DFT results

r²SCAN+rVV10 predicts that In_4 cluster adsorbed on a freestanding MoS2 monolayer with a top-side S vacancy concentration of 1/16 (most stable 3D or vertical isomer) has a Q_Bader of the cluster of 1.26 e.